Calculated properties

We ran r²SCAN on barium metatitanate [P4mm] (tetragonal perovskite structure, in tension along [110], other stresses relaxed) (remark: in r2SCAN the structure is unstable, or nearly so, even before it's strained) and found that its distance between the Ba-O neighbours that the load stretches most (at 0% tensile strain) is 2.813 Å, its distance between the Ba-O neighbours that the load stretches most (at 1% tensile strain) is 2.840 Å, its distance between the Ba-O neighbours that the load stretches most (at 2.5% tensile strain) is 2.882 Å, its distance between the Ba-O neighbours that the load stretches most (at 5% tensile strain) is 2.951 Å, its distance between the Ba-O neighbours that the load stretches most (at 7.5% tensile strain) is 3.020 Å and its distance between the Ba-O neighbours that the load stretches most (at 10% tensile strain) is 3.090 Å.